ferroelectric orthorhombic HfO2, Mg_Hf–Ta_Hf center, charge 0, spin 1/2, about C1 symmetry, nucleus: O with 1 Mg at 2.10 Å and 2 Hf at 2.24 Å, with the most spin; PBEsol on HSE06 geometries (remark: this charge is never the stable one; the electron may be partly the host's own); ¹⁷O hyperfine coupling (Axx + Ayy + Azz)/3: -25.5 MHz; ¹⁷O dipolar hyperfine coupling T (A∥ = a_iso + 2T): -91.1 MHz; ¹⁷O quadrupolar coupling constant CQ: -9.56 MHz; spin-up minus spin-down electron count in the atom's Voronoi cell: 0.617 electrons
hexagonal GaN, Mo_Ga defect, charge +2, spin 1/2, about Cs symmetry, nucleus: Ga with 4 N at 1.92 to 2.01 Å, 3.26 Å from the atom with the most spin, mean of 2 alike; r2SCAN on HSE06 geometries (remark: the isotropic part lacks core polarization; in a test radical the isotropic part was over 25% off the all-electron value); Fermi contact term for ⁶⁹Ga: 84.4 MHz; ⁶⁹Ga anisotropic hyperfine parameter b (A∥ = a + 2b): 5.32 MHz